Calculated properties

hydroxylated MgO(111), with 13.1 bridging OH per nm², recoil ejection of OH from the surface, kick along the outward normal to the group OH as a whole, which has 3 O-Mg bonds to the surface and whose O lies 0.96 Å below the highest atom, 0.91 nm² cell at 0 K, one trajectory after a recoil of 6.9 eV by r²SCAN molecular dynamics (remark: the fragment may still share charge with the slab where its flight was stopped) => restoring force on OH at 6.21 fs 2.45 eV/Å, restoring force on OH at 13.02 fs 1.95 eV/Å, restoring force on OH at 19.26 fs 1.34 eV/Å, restoring force on OH at 27.44 fs 1.28 eV/Å, restoring force on OH at 36.31 fs 1.05 eV/Å, restoring force on OH at 45.31 fs 0.66 eV/Å
initially bare amorphous HfO2, then modified (added HF: 2.5 per nm²), recoil ejection of OH from the surface, kick along the outward normal to the group OH as a whole, which has 3 O-Hf bonds to the surface and whose O lies 1.76 Å below the highest atom, 1.19 nm² cell at 0 K, one trajectory after a recoil of 8.592 eV by r²SCAN molecular dynamics (remark: a learned potential made the glass) => restoring force on OH at 62.18 fs 0.40 eV/Å, restoring force on OH at 76.51 fs 0.28 eV/Å